Q: What does DFT (PBE) give for Lu₂InSbO₆ (R3)?
A: The harmonic mean of the directional hole effective masses is 2.449 m_0, the VRH shear modulus G is 51.47 GPa, the Young's modulus (Voigt–Reuss–Hill average) is 136.0 GPa, the maximum zone-centre phonon frequency ω_max of the modelled cell is 574.6 cm^-1, the Poisson's ratio (Voigt–Reuss–Hill average) is 0.321 and the longitudinal sound speed in the polycrystalline material is 4.973 km s⁻¹.

Q: What does DFT (r2SCAN) give for ordered AlSb₀.₇₅P₀.₂₅ (P-43m)?
A: The harmonic mean of the directional hole effective masses is 0.225 m_0, the maximum zone-centre phonon frequency ω_max of the modelled cell is 363.9 cm^-1 and the mixing energy relative to AlSb and AlP in the F-43m structure is 54.36 meV per atom.

Task: estimate the DFT (r2SCAN) result for TiSnGe₄O₁₂ (C2).
Answer: harmonic mean of the directional hole effective masses 2.533 m_0 and mixing energy relative to TiGe₂O₆ and SnGe₂O₆ in the C2/c structure -0.784 meV per atom

Q: What does mBJ give for Li4Ga2AlInO8 (C2)?
A: The harmonic mean of the directional hole effective masses is 2.148 m_0.

Q: What does PBE+D3(BJ) give for ordered In₁.₅Al₀.₅O₃ (R3)?
A: The harmonic mean of the directional hole effective masses is 2.707 m_0.

Q: What does DFT (LDA) give for SrMgO₄ (P2₁/c)?
A: The harmonic mean of the directional hole effective masses is 2.518 m_0.

Task: estimate the PBE+D3 result for CaMg₂I₆ (C2/m).
Answer: harmonic mean of the directional hole effective masses 0.639 m_0

Task: estimate the DFT (PBEsol) result for InGaAlAs₃ (Imm2).
Answer: harmonic mean of the directional hole effective masses 0.087 m_0, VRH shear modulus G 34.99 GPa and Young's modulus (Voigt–Reuss–Hill average) 89.24 GPa

Q: What does r2SCAN+D4 give for BiSb3Se2Te4 (Cm) (remark: doubtful: the gap is so narrow that the bands may be inverted)?
A: The harmonic mean of the directional hole effective masses is 0.314 m_0.

Task: estimate the DFT (PBE) result for Cs₂KScH₆ (Fm-3m).
Answer: harmonic mean of the directional hole effective masses 1.170 m_0, maximum zone-centre phonon frequency ω_max of the modelled cell 1334 cm^-1, VRH shear modulus G 12.16 GPa, Young's modulus (Voigt–Reuss–Hill average) 29.49 GPa, c11 33.55 GPa and c12 8.88 GPa

Q: What does RPBE give for Mg₆Al₂ScGaO₁₂ (Pm) (remark: doubtful)?
A: The harmonic mean of the directional hole effective masses is 3.422 m_0.

Task: estimate the rVV10 result for a sheet of BiTeI (P63mc) (1 layer).
Answer: harmonic mean of the directional hole effective masses 0.746 m_0

Task: estimate the r2SCAN+rVV10 result for Y5Sc3In4N12 (I-4m2).
Answer: harmonic mean of the directional hole effective masses 0.368 m_0 and mixing energy relative to Sc₂InN₃ and Y₂InN₃ in the P4/mmm structure 28.91 meV per atom

Task: estimate the PBE+D3(BJ) result for a sheet of GaS (P-6m2) (2 layers).
Answer: harmonic mean of the directional hole effective masses 3.974 m_0

Q: What does PBE+D3 give for cesium strontium chloride (CsSrCl₃) (Cmcm)?
A: The harmonic mean of the directional hole effective masses is 1.619 m_0.

Task: estimate the DFT (PBE) result for Mg2Cd4ZnHgTe8 (Imm2).
Answer: harmonic mean of the directional hole effective masses 0.157 m_0 and mixing energy relative to MgCd₂ZnTe₄ and MgCd₂HgTe₄ in the Amm2 structure 0.325 meV per atom